| compound | case | method | remark | number of broken back bonds in the cell |
|---|---|---|---|---|
| fluorinated TiO2(110) (rutile, rearranged, with terminal F and μ-F) + 3.5 adsorbed HF per nm² | surface area of 1.15 nm² per cell | r2SCAN+rVV10 | a rebuilt layer, which a real surface needn't reach; sensitive to the slab's thickness | 5 |
| MgO(100) slab with 11.4 HBr per nm² adsorbed on its originally bare surface | surface area of 1.41 nm² per cell | r2SCAN+rVV10 | a rebuilt layer, which a real surface needn't reach | 33 |
| hydroxylated α-Al2O3(0001) with 15.3 bridge-bonded OH per nm², in which 15.3 OH per nm² have been substituted by F | surface area of 1.37 nm² per cell | r2SCAN+rVV10 | - | 0.0 |
| H-covered Ir(111) at a coverage of 7.9 H atoms/nm², starting from the clean surface | surface area of 0.76 nm² per cell | r2SCAN+rVV10 | - | 0.0 |
| initially bare InP(110), after adsorbing 16.3 Cl per nm² | 1.47 nm² cell | r2SCAN+rVV10 | a rebuilt layer, which a real surface needn't reach | 16 |
| α-quartz SiO2(0001) with 9.7 geminal silanols per nm², after replacing 9.7 OH per nm² by F | surface area of 1.44 nm² per cell | r2SCAN+rVV10 | - | 0.0 |
| initially bare NiSi(010), in the setting Pnma, whose b is the shortest axis, after adsorbing 7.1 Br per nm² | 1.13 nm² cell | r2SCAN+rVV10 | a rebuilt layer, which a real surface needn't reach; the starting surface has a lower form | 4 |
| 4H-SiC(0001), with one H on each top Si atom, after adsorbing 12.2 O per nm² | surface area of 0.98 nm² per cell | r2SCAN+rVV10 | a rebuilt layer, which a real surface needn't reach; on the hexagonally stacked one of this polytype's two terraces | 48 |
| initially bare RuAl(110), after adsorbing 1.0 Cl per nm² | 1.00 nm² cell | r2SCAN+rVV10 | r2SCAN+rVV10's magnetism here may be an artefact | 0.0 |
| Si0.5Ge0.5(100)-(2×1), one H per dimer atom, with 3.3 H per nm² then replaced by Cl | surface area of 1.23 nm² per cell | r2SCAN+rVV10 | one random arrangement of the alloy | 0.0 |
| S-covered Al(111) at a coverage of 10.9 S atoms/nm², starting from the clean surface | surface area of 0.83 nm² per cell | r2SCAN+rVV10 | a rebuilt layer, which a real surface needn't reach | 45 |
| monolayer H-terminated Si(110) (one H per top Si atom) after uptake of a further 6.4 H atoms per nm² | surface area of 1.25 nm² per cell | r2SCAN+rVV10 | a rebuilt layer, which a real surface needn't reach | 6 |
| fluorinated rutile SnO2 (110) facet with 4.7 × 10¹⁴ terminal F/cm² and 4.7 × 10¹⁴ bridging F/cm², after replacement of 4.7 × 10¹⁴ O/cm² by 2 F each | surface area of 1.29 nm² per cell | r2SCAN+rVV10 | a rebuilt layer, which a real surface needn't reach; sensitive to the slab's thickness | 1 |
| HCl/m-ZrO2(-111) at a coverage of 1.5 HCl per nm², starting from the clean surface | surface area of 1.33 nm² per cell | r2SCAN+rVV10 | - | 0.0 |
| initially unpassivated TiN(100) with oxygen adsorbed to an areal density of 16.8 atoms/nm² | surface area of 0.71 nm² per cell | r2SCAN+rVV10 | a rebuilt layer, which a real surface needn't reach; the slab may be too thin | 32 |
| initially clean cubic TaN(100) after adsorption of 2.6 O atoms per nm² | surface area of 0.77 nm² per cell | r2SCAN+rVV10 | a rebuilt layer, which a real surface needn't reach; r2SCAN+rVV10's magnetism here may be an artefact; the starting surface has a lower form | 2 |
| initially bare wurtzite ZnO(10-10) after substituting 2 F for each of 0.7 O per nm² | surface area of 1.34 nm² per cell | r2SCAN+rVV10 | - | 0.0 |
| (0001)-oriented AlN with NH2 (θ = 0.75) and NH3 (θ = 0.25) on separate top Al atoms, after Br-for-NH2 substitution at an areal density of 3.0 × 10¹⁴ cm⁻² | surface area of 1.00 nm² per cell | r2SCAN+rVV10 | a rebuilt layer, which a real surface needn't reach; the polar slab has an unscreened field | 3 |
| bare m-HfO2(001) in a rearranged geometry after 1:2 exchange of oxygen for bromine at 2.8 O sites/nm² | surface area of 1.05 nm² per cell | r2SCAN+rVV10 | a rebuilt layer, which a real surface needn't reach | 4 |
| O-covered Cu(110) at a coverage of 8.4 O atoms/nm², starting from the clean surface | surface area of 0.72 nm² per cell | r2SCAN+rVV10 | a rebuilt layer, which a real surface needn't reach | 6 |
| diamond(100) slab with F surface coverage of 23.7 atoms per square nanometre, built from the bare (2×1) surface with symmetric dimers | surface area of 1.01 nm² per cell | r2SCAN+rVV10 | a rebuilt layer, which a real surface needn't reach; r2SCAN+rVV10's magnetism here may be an artefact | 18 |
| initially clean Ge(100)-p(2×2) with buckled dimers after adsorption of 3.1 Br atoms per nm² | surface area of 1.28 nm² per cell | r2SCAN+rVV10 | - | 0.0 |
| (0001)-oriented GaN with OH (θ = 0.75) and H2O (θ = 0.25) on separate top Ga atoms, after Cl-for-OH substitution at an areal density of 1.0 × 10¹⁴ cm⁻² | surface area of 1.05 nm² per cell | r2SCAN+rVV10 | the polar slab has an unscreened field; the starting surface has a lower form | 0.0 |
| (0001) surface of β-Si3N4 at initial F and NH coverages of 6.0 and 6.0 nm⁻², respectively, after substitution of 3 F for each of 2.0 N atoms per nm² | surface area of 1.50 nm² per cell | r2SCAN+rVV10 | a rebuilt layer, which a real surface needn't reach | 3 |
| a rearranged form of bare β-Ga2O3(010), after adsorbing 7.3 HBr per nm² | 1.37 nm² cell | r2SCAN+rVV10 | a rebuilt layer, which a real surface needn't reach | 15 |
| MoS2 nanosheet one layer thick, carrying 2.9 H adatoms per square nanometre | surface area of 1.40 nm² per cell | r2SCAN+rVV10 | - | 0.0 |
| H-covered Ni(111) at a coverage of 9.6 H atoms/nm², starting from the clean surface | surface area of 0.62 nm² per cell | r2SCAN+rVV10 | its electronic state is in doubt | 0.0 |
| S-covered Mo(100) at a coverage of 10.1 S atoms/nm², starting from the clean surface | surface area of 0.79 nm² per cell | r2SCAN+rVV10 | r2SCAN+rVV10's magnetism here may be an artefact | 0.0 |
| initially clean bixbyite In2O3(111) with 3.4 O atoms per nm² each replaced by 2 F | surface area of 1.78 nm² per cell | r2SCAN+rVV10 | a rebuilt layer, which a real surface needn't reach | 1 |
| initially bare W(110), after adsorbing 7.1 F per nm² | 0.85 nm² cell | r2SCAN+rVV10 | - | 0.0 |
| originally bare (010) face of alpha-MoO3 with 0.8 oxygen atoms removed per square nanometer and 2 F put in place of each | surface area of 1.29 nm² per cell | r2SCAN+rVV10 | the slab may be too thin | 0.0 |
| initially bare NiAl(110), after adsorbing 4.3 H per nm² | 0.92 nm² cell | r2SCAN+rVV10 | - | 0.0 |